First-principles data

| Formula | Space group | System | Functional | Remark | Result |
|---|---|---|---|---|---|
| alpha-Al2O3 | R-3c | Hf on Al's site, charge 0, spin 1/2, about C3 symmetry, nucleus: Al with 6 O at 1.85 to 1.99 Å, 5.02 Å from the atom with the most spin, mean of 3 alike | DD-PBE0 on HSE06 geometries | the isotropic part lacks core polarization | isotropic ²⁷Al hyperfine coupling a 3.20 MHz; axial ²⁷Al hyperfine coupling b (A∥ = a + 2b) 0.32 MHz |
| pristine p(2×2)-reconstructed Si(100) with buckled dimers | - | O atom (in Cl2MoO; bonded to Mo, and to Si of the surface) of reacted MoOCl4 (split into Cl2MoO (on Si) and 2 × Cl (on Si)), 0.85 nm⁻² coverage | r2SCAN+rVV10 | other products may be lower | bond length O-Mo 1.86 Å; bond length O-Si (to the surface) 1.71 Å; height above the adsorbate-free surface's top heavy atom 1.4 Å |
| C<sub>2</sub>H<sub>5</sub>(a) → CH<sub>3</sub>CH(a) + H(a) on NiAl(110)-Al/Ni | - | - | rev-vdW-DF2 | this method missed its lab check | activation barrier from the adsorbed reactant 0.78 eV |
| gaseous O3 | - | name: ozone | CCSD(T)//ωB97X-D3(BJ) | - | vertical ionization energy 12.72 eV; adiabatic electron affinity 2.33 eV |